Simulation summary

CN adlayer on Si-terminated NiSi2(111) (1.15 nm² cell) was studied in rev-vdW-DF2 (remark: not checked against measurements; the surface itself rearranges; lies above a mixture of thinner and denser layers in rev-vdW-DF2; may be far too high, as forms that rebuild the surface were set aside), where its average formation energy per adsorbate at a coverage of 11.3 nm⁻², relative to gas-phase CH4, NH3 and H2 equals 2.97 eV and its average formation energy per adsorbate at a coverage of 14.8 nm⁻², relative to gas-phase CH4, NH3 and H2 equals 3.02 eV.